Compound & Symmetry & Case & Theory & Remark & Result \\
\hline
Li$_4$CdP$_2$ (lithium cadmium phosphide) & R-3m & - & r2SCAN & - & ΔE$_f$ -0.64 eV atom⁻¹ \\
As$_2$NbSi$_2$Ti & P4mm & - & PBEsol & - & elastic stiffness coefficient c$_{33}$ 311.6 GPa; elastic stiffness coefficient c$_{44}$ 102.2 GPa; Poisson's ratio (Hill) 0.205; speed of sound (longitudinal, polycrystalline) 6.988 km/s; transverse elastic wave velocity in the polycrystal 4.258 km/s; Debye characteristic temperature from elastic data 560.7 K \\
m-HfO$_2$ & - & (001) in-plane biaxial strain of -1.5% & PBEsol & - & average electron effective mass 1.21 m0 \\
Cd$_2$O$_{10}$P$_2$U & C2/m & - & r2SCAN & - & transverse elastic wave velocity in the polycrystal 2.662 km/s; Debye characteristic temperature from elastic data 363.8 K \\
ordered Nb$_3$Al$_{0.5}$Ga$_{0.5}$C & Amm2 & (010) in-plane biaxial strain of +2% & r2SCAN & doubtful: the average over energy may be far from the value at the Fermi level itself, and can even change the other way & N(E) within ~0.2 eV of E$_F$ 0.415 states/eV per atom \\
Ca2HfBiO6 & R3 & under uniaxial strain of +3% in the [1-100] direction & r2SCAN & - & lattice parameter c 14.54 Å; mass density 6.630 g cm⁻³; average distance from each atom to its closest neighbor 2.145 Å; shortest Ca–neighbor distance in the first coordination shell 2.321 Å; maximum distance from Ca to its first-shell neighbors 2.503 Å; mean transverse strain ε$_{trans}$ -1.022 % \\
intermetallic Ti$_7$W$_5$ & Cmmm & (001) in-plane biaxial strain of -1.5% & r2SCAN & - & lattice constant a 6.340 Å; cell parameter along the b axis 18.85 Å; lattice parameter c 3.247 Å; mass density 10.74 g cm⁻³; average distance from each atom to its closest neighbor 2.713 Å; shortest Ti–neighbor distance in the first coordination shell 2.676 Å \\
CN$_4$SiSr$_2$ & C2/m & -2.4% biaxial strain parallel to (001), zero out-of-plane strain & MACE-MPA-0 (machine-learned potential) & - & strain energy 9.534 meV/atom; direction-averaged in-plane stress σ$_{ip}$ (positive for tension) -3.531 GPa \\